DFT results

r2SCAN+rVV10 gives an I atom (in I3Ti; bonded to Ti; one of 2 alike) of reacted TiI4 (split into I3Ti (on Ni) and I (on Al and Ni)) on bare NiAl (110) substrate (coverage 1.08 × 10¹⁴ cm⁻²) (remark: other products may be lower) an I-Ti bond distance of 2.62 Å and a height above the topmost non-hydrogen atom of the adsorbate-free surface of 3.2 Å.